First-principles data

initially unpassivated TiN(100) with iodine adsorbed to an areal density of 2.8 atoms/nm², surface area of 0.71 nm² per cell / r2SCAN+rVV10 (remark: from a provisional projection) / mean I-Ti ICOHP (added I bonded to 1 Ti) -3.18 eV / mean I-Ti bond order ICOBI (added I bonded to 1 Ti) 0.74